DFT results

hydroxylated monoclinic ZrO2(-111) surface (4.5 bridging OH/nm²), O atom (bonded to C, and to Zr of the surface) of intact adsorbed tBuCOOH, coverage 0.75 × 10¹⁴ cm⁻² | r2SCAN on r2SCAN+rVV10 geometries (remark: at best metastable, as a reacted form is lower) | ground-state partial charge on O from Bader analysis -1.27 e | atoms-in-molecules (AIM) charge on O with the core vacancy present and its charge counted -0.73 e | adsorbate Bader electron gain in the core-hole state (overstates charge transfer) 0.13